Task: estimate the DFT-LDA result for the (131) surface of ScGe2 in Cmcm.
Answer: surface energy 1.34 J/m2

Q: What does r²SCAN give for the (100) surface of ScHfSi2 in Amm2?
A: The surface energy is 1.66 J/m2.

Task: estimate the r²SCAN+rVV10 result for a (110) slab of irarsite (IrAsS) in P2₁3.
Answer: surface energy 2.24 J/m2

Q: What does r²SCAN+rVV10 give for a (011) slab of Si₂TeSe in Pm?
A: The surface energy is 0.33 J/m2.

Q: What does r²SCAN give for a (211) slab of ScTaOs₂ in Fm3̄m?
A: The surface energy is 3.18 J/m2.

Task: estimate the r²SCAN result for a (211) slab of Ni₂Zn₃Si in Fd3̄m (no spin).
Answer: surface energy 1.61 J/m2

Task: estimate the r²SCAN+rVV10 result for a (110) slab of LaCuTeS in P2₁/c.
Answer: surface energy 0.75 J/m2

Q: What does r²SCAN give for a (210) slab of Tm₂MgGe₂ in P4/mbm?
A: The surface energy is 1.42 J/m2.